First-principles data

HSE06 run on YCuSc4S8 in R3m finished: calculated VBM–CBM gap = 2.1 eV
HSE06 run on AgAu5Zn2 in Immm finished: calculated VBM–CBM gap = 0.0 eV
HSE06 run on AuBrF6 in P2_1 finished: calculated VBM–CBM gap = 3.9 eV
r2SCAN+rVV10 run on C11H12Au2Cl8N2 in Ima2 finished: calculated VBM–CBM gap = 1.9 eV